When the InBSb₂ (112̄0) surface in #156 (6.1 Å thick layer) is calculated with r²SCAN+D3(BJ) (remark: doubtful: it includes the strain energy of another functional's geometry), the specific surface energy is 0.23 J/m².
We ran hybrid DFT (HSE06) on the (10-10) surface of KSrBi in P63/mmc (5.1 Å film) (remark: doubtful) and found that its work function is 3.37 eV.
When Zn2CdHg2Se2Te3 in Cm is calculated with hybrid DFT (HSE06), the computed band-gap energy is 0.90 eV.
When an Ag-on-Cu substitution in Rb₂NaCuF₆ in #225 (substituted fraction x = 1/4) is calculated with PET-OMat-S (machine-learned potential), the substitutional energy is 1.80 eV.
When an Ag-on-Pd substitution (11-fold site) in BaPd₄B in #62 (substituted fraction x = 1/16) is calculated with DFT (r2SCAN), the a is 6.136 angstrom, the unit-cell parameter b is 5.665 angstrom, the lattice parameter c is 12.14 angstrom, the mean dopant–nearest-neighbour distance is 2.436 angstrom and the lattice volume change on a per-atom basis is 1.059 %.
When Ti₅Ga₂Sn in #69 is calculated with DFT (r2SCAN), the average DOS within approximately ±0.4 eV of the Fermi level is 1.140 states/eV per atom.
We ran hybrid DFT (HSE06) on SiGe₃C₄ in #8 and found that its ΔH_mix relative to SiC (P63mc) and GeC (P63mc) is 9.603 meV per atom.
When the (010) surface of Cs2PdS2 in Immm (14.7 Å film) is calculated with DFT (LDA), the E_vac − E_VBM is 3.70 eV.
When PtSbSe in #198 is calculated with SOGGA, the average DOS within approximately ±0.4 eV of the Fermi level is 0.434 states/eV per atom.
When the HgP₂ (1 0 0) surface in #33 (14.7 Å thick layer) is calculated with hybrid DFT (HSE06), the computed band-gap energy is 1.89 eV.
When S substituting for Sb (7-fold site) in Ba5Sb4 in P21/c (1 in 16) is calculated with PBEsol+D3(BJ) (remark: doubtful: it includes the strain energy of another functional's geometry), the substitutional energy is -2.29 eV.
When a neutral vacancy on the Pd sublattice (next to 6 Cu and 6 Pd) in Pd₇Cu₂ in #162 (periodic cell with 27 atoms) is calculated with BEEF-vdW, the average DOS within approximately ±0.4 eV of the Fermi level is 1.281 states/eV per atom.
When La₅NS₄ in #139 is calculated with PET-OMat-S (machine-learned potential), the ΔEf is -1.97 eV per atom.
We ran PBEsol+DMFT on the MnFeS₃ (0 1 0) surface in #11 (9.7 Å thick layer) and found that its highest long-lived on-site d-electron moment in the paramagnetic (PM) phase is 2.117 μB and its instantaneous d-shell moment (maximum over sites) is 2.677 μB.
When a Gd-on-La substitution in LaTiGe₃ in #194 (substituted fraction x = 1/6) is calculated with DFT (PBEsol), the a is 6.243 angstrom, the lattice parameter c is 5.818 angstrom, the mean distance between the dopant and its 12 nearest neighbours is 3.168 angstrom and the lattice volume change on a per-atom basis is -0.747 %.
We ran DFT (r2SCAN) on TmCo₂B₂C in #139 and found that its average DOS within approximately ±0.2 eV of the Fermi level is 0.960 states/eV per atom, its spin polarisation in the vicinity of the Fermi level is -78.49 % and its max. atomic spin moment ms is 1.682 μB.
When 6H-Ba₄Ta₂O₉ in #176 is calculated with vdW-DF2 (remark: doubtful: it includes the strain energy of another functional's geometry), the ΔEf is -3.46 eV per atom.
When the (001) surface of Cr2Hf2C3 in C2/m (14.5 Å film) is calculated with DFT (r2SCAN) (remark: doubtful), the average DOS within approximately ±0.2 eV of the Fermi level is 0.325 states/eV per atom, the spin polarisation in the vicinity of the Fermi level is 8.02 % and the max. atomic spin moment ms is 2.210 μB.
We ran DFT (PBEsol) on the MgPtAgGa (1 1 0) surface in #216 (11.1 Å thick layer) and found that its average DOS within approximately ±0.2 eV of the Fermi level is 0.364 states/eV per atom.
When the Ti₆NO (101̄1) surface in #163 (8.0 Å thick layer) is calculated with r²SCAN+D3(BJ), the average DOS within approximately ±0.2 eV of the Fermi level is 0.901 states/eV per atom.
We ran hybrid DFT (HSE06) on a sheet of LiInI4O12 and found that its E_vac − E_CBM is 3.13 eV.
We ran HISS on a neutral vacancy on the Se sublattice (site 2 of 2) in a sheet of Mo₄S₅Se₂Te (periodic cell with 36 atoms) and found that its computed widest gap in the density of states around EF is 1.609 eV and its computed energy gap between occupied and unoccupied states is 1.609 eV.
We ran HSE12 on the MgAu₄CuAl₂ (101̄0) surface in #166 (6.4 Å thick layer) and found that its computed band-gap energy is 0.00 eV.
We ran r²SCAN+rVV10 on the V₄Rh₄Co (0 0 1) surface in #139 (3.6 Å thick layer) and found that its computed band-gap energy is 0.00 eV.